DFT results

Crystal, Space group, Theory, Result
Na3BiO4, P2/c, HSE06, electronic permittivity 3.41; refractive index 1.85; birefringence 0.202; reflectance below the gap 0.089; electronic polarisability 11.0 Å³ per formula unit
Y2MgF8, C2/m, HSE06, electronic permittivity 2.19; refractive index 1.48; birefringence 0.033; reflectance below the gap 0.037; electronic polarisability 9.60 Å³ per formula unit
NiAs-type magnesium telluride, "P63/mmc, no. 194", HSE06, electronic permittivity 7.75; refractive index 2.78; birefringence 0.019; reflectance below the gap 0.222; electronic polarisability 8.60 Å³ per formula unit
octalithium stannate, "R-3, no. 148", HSE06, electronic permittivity 3.00; refractive index 1.73; birefringence 0.017; reflectance below the gap 0.072; electronic polarisability 12.4 Å³ per formula unit
Sr2BiSbO6, "C2/m, no. 12", HSE06, electronic permittivity 4.39; refractive index 2.10; birefringence 0.049; reflectance below the gap 0.125; electronic polarisability 18.7 Å³ per formula unit
CsMgPO4·6H2O, P63mc, HSE06, electronic permittivity 2.25; refractive index 1.50; birefringence 0.011; reflectance below the gap 0.040; electronic polarisability 16.9 Å³ per formula unit
GdCuO2, P63/mmc, PBEsol, electronic permittivity 5.38; ionic permittivity 6.97; refractive index 2.32; birefringence 0.114; reflectance below the gap 0.158; electronic polarisability 8.89 Å³ per formula unit
MgTiIrGa, "F-43m, no. 216", HSE06, electronic permittivity 17.7; refractive index 4.21; birefringence 0.000; reflectance below the gap 0.379; electronic polarisability 12.1 Å³ per formula unit